DFT results

formula  space group  functional  result
C₁₂H₁₁NO₃  P-1  r2SCAN+rVV10  hole eff. mass (35° from [101]) 2.7 mₑ; hole eff. mass (19° from [10−1]) 5.9 mₑ
C8H10N14O4  P-1  r2SCAN+rVV10  hole eff. mass (19° from bc-plane normal) 1.1 mₑ; hole eff. mass (26° from [011]) 2.6 mₑ; hole eff. mass (9° from [11−1]) 7.5 mₑ
Ba2Ag2SeS2  C2/m  r2SCAN+rVV10  hole mass along the b-axis 0.66 mₑ; m_h* (8° from a) 0.73 mₑ; effective hole mass along a direction tilted 8° from the normal to the a–b plane 2.8 mₑ
KBeP  Pnma  DFT (r2SCAN)  hole mass along the b-axis 0.18 mₑ; a-axis hole effective mass 28 mₑ
K₄SmHo₃Se₈  R-3m  r2SCAN+rVV10  in-plane (ab) hole effective mass 0.50 mₑ; hole eff. mass (c direction) 2.9 mₑ
BaSn₂F₆  C2/c  DFT (r2SCAN)  hole eff. mass (14° from bc-plane normal) 1.9 mₑ; hole mass along the b-axis 5.6 mₑ; effective mass of holes at 14° to the c-axis 5.9 mₑ
NdMnPO  P4/nmm  DFT (r2SCAN)  in-plane (ab) hole effective mass 0.75 mₑ; hole eff. mass (c direction) 16 mₑ
K₆Cl₅F  C2/m  r2SCAN+rVV10  a-axis hole effective mass 4.2 mₑ; hole mass along the b-axis 4.4 mₑ; hole effective mass m_h* normal to the (001) plane 6.6 mₑ